Calculated properties

1. the reaction HCOOH* → CHOH* + O* on Mo(321) precovered with 2.7 CH2CHCH2 per nm², 1.11 nm² cell: harmonic transition-state theory on rev-vdW-DF2 (remark: this method missed its lab check on clean surfaces' barriers; any barrier to entering the layer is left out) base-10 logarithm of the reaction probability per incident gas molecule at 300 °C, if not blocked by the layer 0.0
2. CH on S's site in free-standing monolayer 1T-ZrS2: dielectric-dependent range-separated hybrid r2SCAN favored charge state with the Fermi energy at the gap centre -1 e, most positive stable charge state 1 e, stable charge state, min. -1 e